DFT results

Ra2LaSbO6 (space group R-3), on the lattice of Ra2LaBiO6
functional: DFT (PBEsol)
theoretical smallest direct gap: 3.364 eV